We ran DFT (r2SCAN) on HfCo2NiSi5 [P3m1, no. 156] and found that its density of states N(E) averaged over approximately EF ± 0.4 eV is 0.351 states/eV per atom.
When W3ReSe7Te [Pm, no. 6] is calculated with rVV10, the density of states N(E) averaged over approximately EF ± 0.4 eV is 0.231 states/eV per atom.
We ran hybrid DFT (HSE06) on a (110)-oriented surface of BaPdCuGa2 [P4/nmm, no. 129] (8.7 Å thick) and found that its calculated energy gap is 0.00 eV.
When K4LiCuAsSb [Cm, no. 8] is calculated with PET-OMat-S (machine-learned potential), the bulk modulus is 17 GPa.
When Ag2CdGeTe2S2 [C2, no. 5] is calculated with PET-OMat-S (machine-learned potential), the Γ-point frequency of the computational cell's topmost phonon branch is 310.6 cm-1.
When a neutral strontium self-interstitial (Sr_i) in Sr2AuAg3Al4 [P-4m2, no. 115] (relative to the pure elements, supercell of 30 atoms) is calculated with r2SCAN+SOC (remark: doubtful: it includes the strain energy of another functional's geometry), the ΔEf is 2.67 eV.
When the (110) surface of Pd2NiAu [P4/mmm] (7.9 Å film) is calculated with optB86b-vdW, the work function Φ is 5.33 eV.
We ran SCAN on a neutral Ga interstitial in In5GaAs3Sb3 [Cm] (36-atom cell, from the pure elements) (remark: doubtful: it includes the strain energy of another functional's geometry) and found that its ΔEf is 1.26 eV.
When RuIr3 [P4/mmm, no. 123] is calculated with DFT (r2SCAN), the a is 2.705 Å and the lattice parameter c is 7.665 Å.
We ran vdW-DF-cx on a vanadium-on-chromium substitution in C15 NbCr2 (sublattice concentration 1/16) (remark: doubtful: it includes the strain energy of another functional's geometry) and found that its substitution energy E_sub is -0.22 eV.
We ran rVV10 on a zirconium-on-niobium substitution (Zr_Nb) in 2H-niobium diselenide (sublattice concentration 1/8) (remark: doubtful: the cells may differ in a second way, such as a distortion that only some of them made, so their differences needn't come from the stated change) and found that its substitution energy E_sub is -0.80 eV.
We ran r2SCAN+rVV10 on HfCoNiGa [F-43m, no. 216] and found that its density of states N(E) averaged over approximately EF ± 0.2 eV is 0.217 states/eV per atom, its avg. Fermi velocity vF is 4.968 10⁵ m/s, its spin polarisation in the vicinity of the Fermi level is 50.81 % and its max. atomic spin moment ms is 1.485 Bohr magnetons.
When NaCdAs [F-43m, no. 216] is calculated with DFT (r2SCAN), the ΔHf is -0.48 eV/atom.
We ran rVV10 on a rhenium-on-germanium substitution (Re_Ge) in GeAs2Te4 [R-3m, no. 166] (sublattice concentration 1/4) and found that its M_tot per cell is 1.064 Bohr magnetons and its max. atomic spin moment ms is 0.761 Bohr magnetons.
When the (110) surface of Hf8Al [I4/mmm] (13.2 Å film) is calculated with DFT (r2SCAN), the average nearest-neighbor distance is 3.010 Å, the vertical distance between the film's topmost and bottommost nuclei is 10.88 Å and the minimum interatomic distance is 2.955 Å.
We ran hybrid DFT (HSE06) on Sc4RuCu2Ga [R-3m, no. 166] (remark: doubtful: it includes the strain energy of another functional's geometry) and found that its ΔHf is -0.55 eV/atom.